First-principles data

Q: What does HISS+SOC give for the (11-20) surface of Hf2S (space group P-3m1, trigonal) (5.1-Å-thick slab)?
A: The E_vac − EF is 3.49 eV.

Task: estimate the HISS+SOC result for the (1 1 0) surface of PtPdCu2 (space group Fm-3m, cubic) (6.3-Å-thick slab).
Answer: E_vac − EF 5.33 eV

Q: What does DFT (PBEsol) give for the (11-20) surface of La2CoNiO6 (space group R-3, rhombohedral) (10.9-Å-thick slab) (remark: doubtful)?
A: The E_vac − EF is 5.23 eV.

Task: estimate the DFT (r2SCAN) result for the (0 1 0) surface of Ti5MoC6 (space group C2/m, monoclinic) (13.7-Å-thick slab).
Answer: E_vac − EF 3.48 eV

Q: What does hybrid DFT (HSE06) give for the (010) surface of NiCu5Al4 (space group Cm) (4.1 Å film)?
A: The E_vac − EF is 4.56 eV.

Task: estimate the hybrid DFT (HSE06) result for the (1 1 0) surface of MnRuNiAl (space group F-43m, cubic) (6.2-Å-thick slab).
Answer: E_vac − EF 4.37 eV

Task: estimate the optB88-vdW result for the (1 0 1) surface of Hf4NbZn5 (space group P4/mmm, tetragonal) (13.0-Å-thick slab).
Answer: E_vac − EF 4.22 eV

Q: What does optB86b-vdW give for the (1 1 0) surface of YScGe2 (space group Pmc21, orthorhombic) (9.4-Å-thick slab)?
A: The E_vac − EF is 3.26 eV.

Q: What does DFT (r2SCAN) give for the (001) surface of MoCoGe (space group Pnma) (10.4 Å film)?
A: The E_vac − EF is 4.44 eV.

Q: What does DFT (r2SCAN) give for a slab model of the (010) surface of Ta5Sn (parent-cubic {110} orientation, thickness of about 14 Å, with replacement of the outermost tantalum by niobium)?
A: The E_vac − EF is 4.74 eV.

Q: What does GAM give for the (1 0 0) surface of ScCuB (space group Cmcm, orthorhombic) (6.8-Å-thick slab)?
A: The E_vac − EF is 3.77 eV.

Task: estimate the PBEsol+D3 result for the (001) surface of Li2AuSn2 (space group I41/amd) (4.9 Å film).
Answer: E_vac − EF 3.33 eV